| Crystal | Space group | Theory | Remark | Calculated Eg [eV] | measured |
|---|---|---|---|---|---|
| Ga9Fe2Sr | P6/mmm | DFT-r2SCAN | - | 0.00 | - |
| fluorite-type PrH2 | - | DFT-r2SCAN | 4f levels left out | 0.00 | - |
| Ga2ZnTe4 | P-42m | DFT-HSE06 | - | 1.41 | Ga2ZnTe4 (defect chalcopyrite, I-4): band gap 1.35 eV (298 K, structure assignment uncertain) |
| BiMg2N | R-3m | DFT-HSE06 | - | 0.00 | - |
| FeKCs2Cl6 | Fm-3m | DFT-HSE06 | - | 3.34 | - |
| V2SnPbO8 | C2/m | DFT-HSE06 | - | 4.22 | - |
| MoSnHfO6 | P4_2nm | DFT-HSE06 | - | 1.86 | - |
| FeCaGe2O6 | P2_1/c | DFT-HSE06 | - | 2.30 | - |
| IrSr2KH8 | P-3m1 | DFT-HSE06 | - | 2.88 | - |
| C13H11CuN3O6 | P-1 | DFT-HSE06 | - | 3.65 | - |
| ZnTiVP3O12 | Cc | r2SCAN+U | - | 1.32 | - |
| La2NbN3 | C2/c | DFT-r2SCAN | - | 0.00 | - |
| CsAgSe2O8 | C2/m | DFT-HSE06 | - | 2.06 | - |
| Bi4La2O9 | C2 | GW (G₀W₀@r2SCAN) | - | 2.76 | - |
| RuFe8S8 | Fm-3m | DFT-HSE06 | - | 0.89 | - |
| Y3AgC | Pm-3m | DFT-r2SCAN | - | 0.00 | - |
| PrCoC6N6 | P6_3/mmc | DFT-r2SCAN | 4f levels left out | 4.65 | - |
| HfCaLi2Cl8 | P-1 | DFT-HSE06 | - | 4.94 | - |
| TiBr2F | Immm | DFT-HSE06 | - | 2.52 | - |
| SrV2F12 | P-4m2 | DFT-HSE06 | - | 4.83 | - |
| FeGa2Se4 | P-42m | DFT-r2SCAN | - | 0.61 | - |
| Nb2HfC3 | Immm | DFT-r2SCAN | - | 0.00 | - |
| Ni5ScP | P4/mmm | DFT-HSE06 | - | 0.00 | - |
| C11H12ClNO3 | P-1 | DFT-HSE06 | - | 3.55 | - |
| FeAg7F12 | R-3 | DFT-HSE06 | - | 0.00 | - |
| CaCoF5 | C2/m | DFT-HSE06 | - | 4.51 | - |
| HfTi2Ga2 | P4/mbm | DFT-r2SCAN | - | 0.00 | - |
| Bi4In2CaSr2 | C2/m | DFT-HSE06 | - | 0.00 | - |
| TiCe2Na3Se6 | C2/m | DFT-HSE06 | - | 2.04 | - |
| WO3 | P2_1/c | DFT-HSE06 | - | 3.11 | WO3 (monoclinic): band gap 2.6 eV (approximate value) |
| Zr2CoNi | Amm2 | DFT-r2SCAN | - | 0.00 | - |
| C14H16CuF6N8O6S2 | P-1 | DFT-HSE06 | - | 4.06 | - |